First-principles data

compound  symmetry  system  theory  remark  result
InGaZnO4  P2/m  (Al_Ga + F_O) complex, Ga and Zn ordered in rows, charge +1, on the O site with 1 Ga at 1.94 Å and 3 In at 2.21 to 2.23 Å, atom: F with 1 Al at 2.04 Å and 3 In at 2.39 to 2.43 Å, part of the defect  PBEsol ΔSCF on r2SCAN geometries  such values missed their lab check, which had only other elements  F 1s binding energy minus that of fluorine substituting for oxygen in charge state +1 -0.01 eV
bare AlN(10-10)  -  F atom (bonded to Al of the surface; F-surface Al 1.67 Å; one of 2 alike) of reacted NF3 (split into N (on N) and 3 × F (on Al)), coverage 1.08 per nm²  PBEsol ΔSCF on r2SCAN+rVV10 geometries  not checked against measurements; other products may be lower  F 1s core-electron binding energy shift (ΔCEBE) relative to F bound to N in an isolated NF3 molecule -5.75 eV
hydroxylated α-Al2O3(0001) slab carrying 15.3 bridging OH groups per square nanometer of surface  -  F atom (in F5Mo; bonded to Mo; accepting an H bond from O; one of 4 alike) of the adsorbed product of the step O-H* + MoF6 → O-MoF5* + HF, coverage = 0.73/nm2  r2SCAN ΔSCF on r2SCAN+rVV10 geometries  not checked against measurements; the product may have lower forms; less sure, as electrons probably drifted into a level that the hole pulls down  F 1s core-electron binding energy shift (ΔCEBE) relative to F bound to Mo in an isolated MoF6 molecule -3.27 eV; final-state contribution to the F 1s core-level shift relative to F bonded to Mo in gas-phase MoF6 -1.02 eV
fully oxygen-covered TiN(111), with the O adatoms extending the N sublattice and a third of them carrying H  -  F atom (bonded to C; one of 6 alike) of intact adsorbed hexafluoroacetylacetone (enol), coverage = 1.08/nm2  r2SCAN ΔSCF on r2SCAN+rVV10 geometries  not checked against measurements; an idealized termination; a bond of the surface opens  core-level F 1s binding-energy shift (relative to F bonded to C in gaseous Hhfac, 1.34 Å from its heavy neighbour, after adding the adsorbate-free surface's work function) -2.97 eV; initial-state part of the F 1s shift (relative to F bonded to C in gaseous Hhfac, 1.34 Å from its heavy neighbour, after adding the adsorbate-free surface's work function) -1.61 eV; final-state (screening) part of the F 1s shift (relative to F bonded to C in gaseous Hhfac, 1.34 Å from its heavy neighbour, after adding the adsorbate-free surface's work function) -1.36 eV
dried a-SiO2 with strained, exposed Si atoms and 1.4 free OH groups per nm²  -  F atom (in FN; bonded to N; accepting an H bond from O) of reacted NF3 (split into FNO (with O from the slab, with no bond to the surface) and 2 × F (on Si)), coverage = 0.69/nm2  PBEsol ΔSCF on r2SCAN+rVV10 geometries  not checked against measurements; one small patch, and a learned potential made the glass; the surface is metastable, as it has a lower form; other products may be lower; less sure, as electrons probably drifted into a level that the hole pulls down  F 1s core-electron binding energy shift (ΔCEBE) relative to F bound to N in an isolated NF3 molecule -4.36 eV
TiSi2(001) (Strukturbericht C54, clean surface)  -  F atom (in C4F5; bonded to C; F-C 1.33 Å) of reacted octafluorocyclobutane (split into F (on Ti), C4F5 (on Ti) and 2 × F (on Si and Ti)), coverage = 0.64/nm2  PBEsol ΔSCF on r2SCAN+rVV10 geometries  not checked against measurements; the thin slab distorts; the surface is metastable, as it has a lower form; other products may be lower  F 1s binding energy shift relative to F bonded to C in gas-phase C4F8 (work function of the adsorbate-free surface added) -3.77 eV
pristine RuAl (110) facet  -  F atom (bonded to Al and Ru of the surface; one of 2 alike) of reacted SF6 (split into F3S (on Ru), 2 × F (on Al and Ru) and F (on Al)), coverage = 1.00/nm2  PBEsol ΔSCF on r2SCAN+rVV10 geometries  not checked against measurements; other products may be lower  F 1s binding energy shift relative to F bonded to S in gas-phase SF6 (work function of the adsorbate-free surface added) -5.98 eV
wurtzite GaN  P63mc  (Al_Ga + F_N) complex, charge +2, atom: F with 1 Al at 1.88 Å and 3 Ga at 2.31 to 2.41 Å, part of the defect  PBEsol ΔSCF on r2SCAN geometries  such values missed their lab check, which had only other elements  F 1s binding energy minus that of fluorine substituting for nitrogen in charge state +2 0.43 eV
4H-SiC  -  (F_i + O_i) complex, 4H polytype, charge -1, on the C site with 4 Si at 1.88 to 1.90 Å, atom: F with 3 Si at 1.86 to 1.99 Å, 1 O at 2.21 Å and 5 C at 2.29 to 2.33 Å, part of the defect  r2SCAN ΔSCF  such values missed their lab check, which had only other elements  F 1s binding energy minus that of fluorine substituting for carbon in charge state +1 -3.02 eV; initial-state term of ΔEB(F 1s) (reference: F on the C site, defect charge +1) -3.06 eV; F 1s XPS shift due to final-state effects (referenced to fluorine substituting for carbon in the +1 charge state) 0.04 eV
amorphous Si3N4 (NH2: 4.3 nm⁻², NH: 4.3 nm⁻²)  -  F atom (bonded to Si of the surface) of reacted MoF6 (split into F5Mo (on N) and F (on Si)), coverage = 0.86/nm2  HSE06 ΔSCF on r2SCAN+rVV10 geometries  not checked against measurements; one small patch, and a learned potential made the glass; the surface is metastable, as it has a lower form; other products may be lower  F 1s core-electron binding energy shift (ΔCEBE) relative to F bound to Mo in an isolated MoF6 molecule -3.02 eV
bare monoclinic HfO2(-111)  -  F atom (in F3Si; bonded to Si, and to Hf of the surface) of reacted SiF4 (split into F3Si (on Hf and O) and F (on Hf)), coverage 0.76 per nm²  PBEsol ΔSCF on r2SCAN+rVV10 geometries  not checked against measurements; other products may be lower  F 1s core-electron binding energy shift (ΔCEBE) relative to F bound to Si in an isolated SiF4 molecule -1.62 eV
(0001) surface of ruthenium with every fcc hollow occupied by one hydrogen atom  -  F atom (in C4HF6; bonded to C; F-C 1.34 Å; one of 4 alike) of reacted hexafluorobutadiene (turned into C4HF6 (with H from the slab, on Ru)), coverage = 0.99/nm2  PBEsol ΔSCF on r2SCAN+rVV10 geometries  not checked against measurements; other products may be lower  F 1s CLS w.r.t. C-bound F in C4F6(g) (heavy-neighbour distance 1.31 Å, adsorbate-free surface WF added) -2.75 eV
diamond cubic Si  -  (Bi_Si + F_i) complex, charge 0, atom: F with 1 Si at 1.73 Å, part of the defect  PBEsol ΔSCF on r2SCAN geometries  such values missed their lab check, which had only other elements; one k-point can split like atoms by about 0.3 eV  F 1s BE shift referenced to the F_i defect with charge +1 -3.01 eV
pristine NiAl (110) facet  -  F atom (bonded to Ta, and to Al of the surface; one of 2 alike) of intact adsorbed TaF5, coverage = 1.08/nm2  r2SCAN ΔSCF on r2SCAN+rVV10 geometries  not checked against measurements  F 1s CLS w.r.t. Ta-bound F in TaF5(g) (heavy-neighbour distance 1.88 Å, adsorbate-free surface WF added) -2.70 eV; initial-state part of the F 1s shift (relative to F bonded to Ta in gaseous TaF5, 1.88 Å from its heavy neighbour, after adding the adsorbate-free surface's work function) -0.13 eV; final-state (screening) part of the F 1s shift (relative to F bonded to Ta in gaseous TaF5, 1.88 Å from its heavy neighbour, after adding the adsorbate-free surface's work function) -2.57 eV
bare W(110) surface  -  F atom (bonded to 2 W of the surface) of reacted ClF3 (split into Cl (on W) and 3 × F (on W)), coverage = 0.88/nm2  PBEsol ΔSCF on r2SCAN+rVV10 geometries  not checked against measurements; other products may be lower  F 1s XPS chemical shift (work function of the adsorbate-free surface added) from the average of the chemically distinct F atoms bonded to Cl in gas-phase ClF3 -3.67 eV
bare Rh(111) surface  -  F atom (bonded to 3 Rh of the surface; one of 2 alike) of reacted F2 (split into 2 × F (on Rh)), coverage = 1.01/nm2  r2SCAN ΔSCF on r2SCAN+rVV10 geometries  not checked against measurements; other products may be lower  F 1s core-level shift vs. F-bonded F in gaseous F2 (adsorbate-free surface work function added to the binding energy) -8.91 eV; F 1s XPS shift, initial-state part (ref. F bonded to F in F2 gas, Φ of adsorbate-free surface added) -3.40 eV; F 1s binding-energy shift due to final-state effects (relative to F bonded to F in F2 gas, with the adsorbate-free surface's work function added) -5.51 eV
Mo(110), with half a layer of O in threefold hollows (2×1)  -  F atom (bonded to C; one of 3 alike) of intact adsorbed hexafluorobutadiene, coverage 0.89 per nm²  r2SCAN ΔSCF on r2SCAN+rVV10 geometries  not checked against measurements; a bond of the surface opens  F 1s CLS w.r.t. C-bound F in C4F6(g) (heavy-neighbour distance 1.31 Å, adsorbate-free surface WF added) -3.70 eV; initial-state part of the F 1s shift (relative to F bonded to C in gaseous C4F6, 1.31 Å from its heavy neighbour, after adding the adsorbate-free surface's work function) -0.89 eV; final-state (screening) part of the F 1s shift (relative to F bonded to C in gaseous C4F6, 1.31 Å from its heavy neighbour, after adding the adsorbate-free surface's work function) -2.81 eV
monoclinic ZrO2  P21/c  Cl on O's site next to interstitial F, charge +2, on the O site with 3 Zr at 2.05 to 2.16 Å, atom: F with 3 Zr at 2.21 to 2.38 Å, 5 O at 2.42 to 2.66 Å and 1 Cl at 2.53 Å, part of the defect  r2SCAN ΔSCF  such values missed their lab check, which had only other elements  F 1s binding energy minus that of fluorine substituting for oxygen in charge state +1 -0.71 eV; initial-state term of ΔEB(F 1s) (reference: F on the O site, defect charge +1) -0.54 eV; F 1s XPS shift due to final-state effects (referenced to fluorine substituting for oxygen in the +1 charge state) -0.17 eV
hydroxylated wurtzite ZnO(0001), with 5.6 bridging OH per nm²  -  F atom (in F5W; bonded to W, and to Zn of the surface) of the adsorbed product of the step O-H* + WF6 → O-WF5* + HF, coverage 0.92 per nm²  r2SCAN ΔSCF on r2SCAN+rVV10 geometries  not checked against measurements; the slab has an unscreened polarization field; the product may have lower forms  F 1s core-electron binding energy shift (ΔCEBE) relative to F bound to W in an isolated WF6 molecule -5.74 eV; F 1s XPS shift due to initial-state effects, relative to W-bound F in WF6 vapor -4.31 eV; final-state contribution to the F 1s core-level shift relative to F bonded to W in gas-phase WF6 -1.43 eV
bare Cu(111) surface  -  F atom (in FN; bonded to N) of reacted NF3 (split into FN (on Cu) and 2 × F (on Cu)), coverage = 1.14/nm2  RPBE ΔSCF on r2SCAN+rVV10 geometries  not checked against measurements; other products may be lower  F 1s binding energy shift relative to F bonded to N in gas-phase NF3 (work function of the adsorbate-free surface added) -5.72 eV
zinc blende SiGe  -  (F_i + O_i) complex, an ordered alloy, charge -1, atom: F with 1 Si at 1.78 Å, part of the defect  r2SCAN ΔSCF  such values missed their lab check, which had only other elements; one k-point can split like atoms by about 0.3 eV  F 1s BE shift referenced to the F_i defect with charge -1 0.40 eV; F 1s initial-state CLS vs. F_i (q = -1) 0.10 eV; core-hole screening contribution to the F 1s binding-energy shift with respect to the fluorine interstitial with charge -1 0.30 eV
bixbyite Y2O3  -  (F_O + V_Y) complex, charge -2, on the Y site with 6 O at 2.28 Å, atom: F with 3 Y at 2.26 to 2.40 Å and 2 O at 2.79 to 2.81 Å, part of the defect  HSE06 ΔSCF on r2SCAN geometries  such values missed their lab check, which had only other elements  F 1s binding energy minus that of fluorine substituting for oxygen in charge state +1 -1.41 eV
bare Ir(111) surface  -  F atom (bonded to N; one of 3 alike) of intact adsorbed NF3, coverage = 0.98/nm2  RPBE ΔSCF on r2SCAN+rVV10 geometries  not checked against measurements; at best metastable, as a reacted form is lower  F 1s binding energy shift relative to F bonded to N in gas-phase NF3 (work function of the adsorbate-free surface added) -3.64 eV
bare Co(0001) surface  -  F atom (in F5Mo; bonded to Mo, and to Co of the surface; F-Mo 2.04 Å, F-surface Co 2.02 Å; one of 2 alike) of reacted MoF6 (split into F5Mo (on Co) and F (on Co)), coverage = 1.19/nm2  RPBE ΔSCF on r2SCAN+rVV10 geometries  not checked against measurements; other products may be lower  F 1s binding energy shift relative to F bonded to Mo in gas-phase MoF6 (work function of the adsorbate-free surface added) -4.55 eV
rutile SnO2  P42/mnm  F on O's site next to In on Sn's site, charge 0, atom: F with 2 Sn at 2.15 to 2.16 Å, 1 In at 2.29 Å and 1 O at 2.67 Å, part of the defect  r2SCAN ΔSCF  such values missed their lab check, which had only other elements  F 1s binding energy minus that of fluorine substituting for oxygen in charge state +1 -0.57 eV; initial-state term of ΔEB(F 1s) (reference: F on the O site, defect charge +1) -0.64 eV; F 1s XPS shift due to final-state effects (referenced to fluorine substituting for oxygen in the +1 charge state) 0.07 eV
bare cubic TaN(100), distorted  -  F atom (bonded to Ta of the surface; F-surface Ta 1.88 Å) of reacted hexafluorobutadiene (split into C4F2 (on N and Ta) and 4 × F (on Ta)), coverage 0.65 per nm²  r2SCAN ΔSCF on r2SCAN+rVV10 geometries  not checked against measurements; the thin slab distorts; the surface is metastable, as it has a lower form; the slab is probably too thin, so it may be 0.4 eV off; other products may be lower  F 1s CLS w.r.t. C-bound F in C4F6(g) (heavy-neighbour distance 1.31 Å, adsorbate-free surface WF added) -6.83 eV; initial-state part of the F 1s shift (relative to F bonded to C in gaseous C4F6, 1.31 Å from its heavy neighbour, after adding the adsorbate-free surface's work function) -3.48 eV; final-state (screening) part of the F 1s shift (relative to F bonded to C in gaseous C4F6, 1.31 Å from its heavy neighbour, after adding the adsorbate-free surface's work function) -3.35 eV
sinoite (Si2N2O)  -  (F_O + F_O) complex, charge 0, atom: F with 1 Si at 1.75 Å, part of the defect  PBEsol ΔSCF on r2SCAN geometries  such values missed their lab check, which had only other elements  F 1s binding energy minus that of fluorine substituting for oxygen in charge state +1 -4.86 eV
pristine InP (110) facet  -  F atom (bonded to In of the surface) of reacted XeF2 (split into Xe (with no bond to the surface), F (on P) and F (on In)), coverage = 0.68/nm2  HSE06 ΔSCF on r2SCAN+rVV10 geometries  not checked against measurements; other products may be lower  F 1s core-electron binding energy shift (ΔCEBE) relative to F bound to Xe in an isolated XeF2 molecule -3.87 eV